Computed values

r²SCAN+rVV10 run on unsupported 10-cation-layer (110) film of zinc-blende GaN (space group F-43m), indexed using lattice parameters 4.5, 4.5 and 4.5 Å, 2×2 simulation cell, 6 H2O per 57 Å² added to each of the two surfaces (remark: not checked against measurements) finished: average M–NH bond length for surface NH coordinated to 3 cations = 1.93 Å, mean Bader charge q_B of surface NH species shared by 3 metal centres = -1.06 e, average charge from Bader analysis for surface NH3 not attached to any cation = 0.04 e, mean cation–NH3 bond distance for 1-fold coordinated NH3 at the surface = 2.10 Å, ⟨q_Bader⟩ of μ_1-NH3 at the surface = 0.11 e, average bond length d_avg of surface O coordinated to 3 metal atoms = 1.91 Å